Calculated properties

compound & space group & expt. & functional & result \\
\hline
La$_2$BeO$_4$ & Pnma, no. 62 & - & r2SCAN & electronic permittivity 3.86; lowest optical vibration at Γ 40 cm⁻¹; highest vibration at Γ, with the longitudinal shift 852 cm⁻¹; mean frequency of the polar vibrations 169 cm⁻¹ \\
CdIn$_2$Te$_4$ (cadmium indium telluride) & I4/m, no. 87 & - & r2SCAN & electronic permittivity 9.10 \\
NaBaLuF$_6$ & I$\bar{4}$, no. 82 & - & r2SCAN & electronic permittivity 2.04; lowest optical vibration at Γ -49 cm⁻¹; highest vibration at Γ, with the longitudinal shift 499 cm⁻¹ \\
LuAlF$_6$ & P2$_1$/c, no. 14 & - & r2SCAN & electronic permittivity 1.96; lowest optical vibration at Γ 53 cm⁻¹; highest vibration at Γ, with the longitudinal shift 713 cm⁻¹ \\
ThO(CO3) & Amm2 & - & HSE06 & electronic permittivity 3.66; lowest optical vibration at Γ 136 cm⁻¹; highest vibration at Γ, with the longitudinal shift 1651 cm⁻¹ \\
Ca2SnO4 & Pbam & - & HSE06 & electronic permittivity 3.48; lowest optical vibration at Γ 107 cm⁻¹; highest vibration at Γ, with the longitudinal shift 664 cm⁻¹ \\
NaLiS$_2$ & P6$_3$/mmc, no. 194 & - & r2SCAN & electronic permittivity 3.90; lowest optical vibration at Γ -53 cm⁻¹; highest vibration at Γ, with the longitudinal shift 487 cm⁻¹ \\
K2LiTlF6 & Fm-3m & - & r2SCAN & electronic permittivity 2.25; lowest optical vibration at Γ -56 cm⁻¹; highest vibration at Γ, with the longitudinal shift 502 cm⁻¹ \\
ZrO2 & P-421m & ZrO2 (phase not stated): electronic permittivity = 4.8 (from refractive index squared) & r2SCAN & electronic permittivity 5.19; lowest optical vibration at Γ 41 cm⁻¹; highest vibration at Γ, with the longitudinal shift 803 cm⁻¹ \\
LiBiS$_2$ & Fd$\bar{3}$m, no. 227 & - & HSE06 & electronic permittivity 8.44; lowest optical vibration at Γ 35 cm⁻¹; highest vibration at Γ, with the longitudinal shift 310 cm⁻¹; mean frequency of the polar vibrations 39 cm⁻¹ \\
Li$_2$TiWO$_6$ & R3, no. 146 & - & r2SCAN & electronic permittivity 4.29; lowest optical vibration at Γ 182 cm⁻¹; highest vibration at Γ, with the longitudinal shift 861 cm⁻¹; mean frequency of the polar vibrations 265 cm⁻¹ \\
Li2HfWO6 & R3 & - & r2SCAN & electronic permittivity 4.72; lowest optical vibration at Γ 145 cm⁻¹; highest vibration at Γ, with the longitudinal shift 907 cm⁻¹; mean frequency of the polar vibrations 185 cm⁻¹ \\
Na$_2$MoO$_4$ (sodium molybdate) & Fddd, no. 70 & - & r2SCAN & electronic permittivity 2.65; lowest optical vibration 33 cm⁻¹; highest vibration at Γ, with the longitudinal shift 918 cm⁻¹; frequency of Na in step with its own copies 180 cm⁻¹ \\
6H-barium germanate & - & - & r2SCAN & electronic permittivity 4.46; lowest optical vibration at Γ 76 cm⁻¹; highest vibration at Γ, with the longitudinal shift 713 cm⁻¹; lowest polar vibration 154 cm⁻¹; static birefringence 0.080 \\
Hg2Sn3S8 & C2/m & - & r2SCAN & electronic permittivity 7.72 \\
YNbO$_4$ (yttrium niobate) & P2/c, no. 13 & - & HSE06 & electronic permittivity 4.27; lowest optical vibration at Γ 137 cm⁻¹; highest vibration at Γ, with the longitudinal shift 862 cm⁻¹ \\
RbLiCrO$_4$ & P31c, no. 159 & - & r2SCAN & electronic permittivity 2.69; lowest optical vibration 52 cm⁻¹; highest vibration at Γ, with the longitudinal shift 993 cm⁻¹; frequency of Li in step with its own copies 425 cm⁻¹ \\
NaNbWO$_6$ & R3, no. 146 & - & r2SCAN & electronic permittivity 5.03; lowest optical vibration at Γ 74 cm⁻¹; highest vibration at Γ, with the longitudinal shift 998 cm⁻¹; mean frequency of the polar vibrations 115 cm⁻¹ \\
Cs$_4$ZnGe$_3$Cl$_{12}$ & R3m, no. 160 & - & r2SCAN & electronic permittivity 3.79 \\
LiBe$_2$F$_5$ & C2, no. 5 & - & r2SCAN & electronic permittivity 1.82 \\
Nd2Ti2O7 & P-1 & - & r2SCAN & electronic permittivity 5.18; lowest optical vibration at Γ 50 cm⁻¹; highest vibration at Γ, with the longitudinal shift 814 cm⁻¹; mean frequency of the polar vibrations 113 cm⁻¹ \\
CaAl$_2$Te$_4$ & I$\bar{4}$, no. 82 & - & r2SCAN & electronic permittivity 6.44 \\
KNaAl$_2$Se$_4$ & P4/mcc, no. 124 & - & r2SCAN & electronic permittivity 4.79 \\
RbCl3 & R-3m & - & r2SCAN & electronic permittivity 3.28 \\
Na$_3$TlF$_6$ & P2$_1$/c, no. 14 & - & r2SCAN & electronic permittivity 2.13; lowest optical vibration at Γ -43 cm⁻¹; highest vibration at Γ, with the longitudinal shift 488 cm⁻¹ \\
NiGeS & Pca2$_1$, no. 29 & - & r2SCAN & electronic permittivity 25.42; lowest optical vibration 126 cm⁻¹; highest vibration at Γ, with the longitudinal shift 381 cm⁻¹; largest principal refractive index 5.09; mean Born charge of Ni -2.56 e \\
In$_2$TiO$_5$ (indium titanate) & Imm2, no. 44 & - & r2SCAN & electronic permittivity 4.14; lowest optical vibration 105 cm⁻¹; highest vibration at Γ, with the longitudinal shift 846 cm⁻¹; total width of the hyperbolic ranges 524 cm⁻¹ \\
PbFCl-type barium fluoroiodide & - & - & r2SCAN & electronic permittivity 3.47; lowest optical vibration 65 cm⁻¹; top vibration frequency 304 cm⁻¹ \\
RbNa$_2$Au$_3$P$_2$ & R$\bar{3}$m, no. 166 & - & r2SCAN & electronic permittivity 12.16 \\
orthorhombic germanium disulfide & - & - & r2SCAN & electronic permittivity 4.84 \\
BaCuScTe$_3$ & Cmcm, no. 63 & - & r2SCAN & electronic permittivity 9.61 \\
KNaCa2(CO3)2F2 & P-3m1 & - & HSE06 & electronic permittivity 2.08; lowest optical vibration at Γ -59 cm⁻¹; highest vibration at Γ, with the longitudinal shift 1611 cm⁻¹ \\